First-principles data

harmonic transition-state theory on rev-vdW-DF2 gives the reaction TaNCl* → TaN* + Cl* on N-terminated ε-TaN(10-11) (remark: this method missed its lab check on barriers) a log10 k<sub>fwd</sub> (s⁻¹) at 200 °C of 6.5, a log10 k<sub>fwd</sub> (s⁻¹) at 300 °C of 7.5, a log10 k<sub>fwd</sub> (s⁻¹) at 400 °C of 8.2 and a log10(k<sub>rev</sub>/s⁻¹) at 300 °C, per site at unit coverages of 9.2.

harmonic transition-state theory on optB88-vdW//rev-vdW-DF2 gives SiH<sub>3</sub>F(ads) → SiH<sub>3</sub>(ads) + F(ads) on the Mo(321) surface (remark: the same calculation in rev-vdW-DF2 missed its lab check on barriers; it probably has a faster way to split; only an estimate, as no saddle converged) a log10 k<sub>fwd</sub> (s⁻¹) at 200 °C of 6.1, a log10 k<sub>fwd</sub> (s⁻¹) at 300 °C of 7.3, a log10 k<sub>fwd</sub> (s⁻¹) at 400 °C of 8.1, a log10(k<sub>rev</sub>/s⁻¹) at 300 °C, per site at unit coverages of -1.3 and a log10 γ at 300 °C, γ = reaction probability per gas-surface collision of 0.0.

transition-state theory on optB88-vdW//r²SCAN+rVV10 predicts that the reaction [C4H9S]* + HfCl4 → Cl* + [C4H9S]HfCl3 at a full inhibitor layer of butanethiol (bound by BuSH → C4H9S* + ½ H2; 5.7 per nm²) on bare Ru(0001) surface (at a gas pressure of 10 Pa, in a 1.57 nm² simulation cell) (remark: not checked against measurements; from a constrained structure, not a true saddle; the separated products may be too high; the top may be a constrained point on the way into the layer; with estimated vibrations) has a common logarithm of the net per-site reaction rate in s⁻¹ at 150 °C, competition from other reactions ignored of -23.7, a common logarithm of the net per-site reaction rate in s⁻¹ at 250 °C, competition from other reactions ignored of -19.2 and a common logarithm of the net per-site reaction rate in s⁻¹ at 350 °C, competition from other reactions ignored of -16.0.

HISS + transition-state theory with r²SCAN prefactors predicts that O vacancy in amorphous Ga–Zn–O with a cation ratio Ga:Zn of 5:1 (site-averaged value) (remark: a learned potential made the glass; not checked against measurements) has a log₁₀ Γ<sub>v</sub> (Γ<sub>v</sub> in s⁻¹), minimum-barrier vacancy hop, charge +2, T = 100 °C of 2.0, a log₁₀ Γ<sub>v</sub> (Γ<sub>v</sub> in s⁻¹), minimum-barrier vacancy hop, charge +2, T = 250 °C of 5.2 and a log₁₀ Γ<sub>v</sub> (Γ<sub>v</sub> in s⁻¹), minimum-barrier vacancy hop, charge +2, T = 400 °C of 7.0.

harmonic transition-state theory on rev-vdW-DF2 predicts that the elementary step acac* + H<sub>2</sub>O<sub>2</sub>* -> Hacac* + OOH* on the Rh(111) surface (Hacac: acetylacetone (enol), acac: acetylacetonate) (remark: this method missed its lab check on barriers; the path may rise further; only an estimate, as no saddle converged) has a log10 of the forward reaction rate per site in s⁻¹ at unit coverages and 200 °C of 13.0, a log10 of the forward reaction rate per site in s⁻¹ at unit coverages and 300 °C of 12.9 and a log10 of the forward reaction rate per site in s⁻¹ at unit coverages and 400 °C of 12.8.

HSE06 predicts that interstitial N in diamond cubic Si [Fd-3m] (charge 0, spin 1/2, about Cs symmetry, nucleus: Si with 1 N at 1.73 Å and 3 Si at 2.29 to 2.65 Å, with the most spin) (remark: the isotropic part lacks core polarization) has a smallest-magnitude principal value of the ²⁹Si hyperfine tensor of -122 MHz, a median-magnitude eigenvalue of A(²⁹Si) of -122 MHz and a ²⁹Si A-tensor eigenvalue of greatest magnitude of -269 MHz.

ωB97M-V without VV10//ωB97X-D3(BJ) gives gaseous BH2(NEtMe) (name: (ethylmethylamino)borane) a net dipole moment of 2.01 D.

PBEsol ΔSCF on r²SCAN+rVV10 geometries gives a surface Zn atom (bonded to 3 O, and to N of the adsorbate; 0.7 Å below the adsorbate-free surface's top heavy atom) beside the adsorbed product of the step O-H* + Hf(NMe2)4 → O-Hf(NMe2)3* + HNMe2 on (0001) face of wurtzite-structure ZnO after hydroxylation, carrying 5.6 OH bridges per nm² (adsorbed at an areal density of 0.92/nm²) (remark: its lab check passed, but had no case like this; the slab has an unscreened polarization field; the slab's own field lowers the top's lines by roughly 0.2 eV against the substrate's; its calibration, in a metal, may not carry over; the product may have lower forms) a Zn 2p3/2 core-level binding energy (CLBE, from the surface's pre-adsorption vacuum level, aligned to one measured peak) of 1024.01 eV.